First-principles data

According to r2SCAN+rVV10, the reaction Zr-O + H2S → Zr-SH + H-O of one molecule with one Zr-O bond in glassy ZrO2 (at one 2.23 Å bond picked for a low transition state, with the attacked Zr bonded to 6 O, and the leaving O to 4 Zr at angles of 96°, 100° and 121° to the bond, before the molecule comes) (remark: a learned potential made the glass) has a q_Bader(attacked Zr) of 2.66 e and an AIM charge on the departing oxygen atom of -1.35 e. At the RPBE//rev-vdW-DF2 level, the reaction Rh(EtCp)(cod)* → Rh(cyclo[C(CHCH3)CHCHCHCH])(cod)* + H* on Rh(211) precovered with 7.9 O per nm² (1.78 nm² cell, cod: 1,5-cyclooctadiene) (remark: the barrier may be too high, as the path starts above the reactants' lowest state; the surface itself rearranges; the layer rearranges into a higher form than its reference, and a lower one may exist; any barrier to entering the layer is left out) shows a TS energy vs. gas-phase reactant of 1.82 eV. According to DD-PBE0, interstitial H in amorphous In2O3 (in cells of 150 atoms) (150-atom sample no. 4) (remark: a learned potential made the glass; not checked against measurements) has an E_CBM − ε(+1/-1) for the lowest-energy site at each q (hydride only at q = -1) of -1.31 eV and an energy of the conduction band minimum relative to the (+1/-1) transition level, between each charge state's most favourable site of -0.73 eV. At the r2SCAN+rVV10//rev-vdW-DF2 level, the reaction 2 [AlH(CH3)2]2(g) + 1/3 [CuI]3(g) → CuAl(s) + 2 Al(CH3)3(g) + Al(CH3)2I(g) + 2 H2(g) (remark: this method missed its lab check, putting depositions too far uphill) shows a reaction energy (electronic) of -0.11 eV, a reaction free energy at 200 °C with each gas at 1 bar of -2.02 eV, a reaction free energy at 300 °C with each gas at 1 bar of -2.38 eV and a reaction free energy at 400 °C with each gas at 1 bar of -2.75 eV.